Calculated properties

According to r2SCAN-D4//ωB97X-D3(BJ), the gas-phase dissociative ionization e⁻ + ZnEt2(NCMe) → ZnEt2 + MeCN⁺ + 2 e⁻ (NCMe: acetonitrile) (remark: not checked against measurements) has a thermochemical threshold energy at 0 K of 11.89 eV.
At the r2SCAN-D4//ωB97X-D3(BJ) level, the process e⁻ + GeCl2(PH3) → GeCl(PH3)⁻ + Cl (DEA, gas phase, product anion as loosely associated fragments) (remark: not checked against measurements; a ground state's spin is unsure) shows a thermochemical threshold energy at 0 K of 2.97 eV.